We ran HSE on Ba6ZrNb4O18 in R-3m and found that its calculated band gap is 4.5 eV.
When Th2Pd2Au in P4/mbm is calculated with r²SCAN, the calculated band gap is 0.0 eV.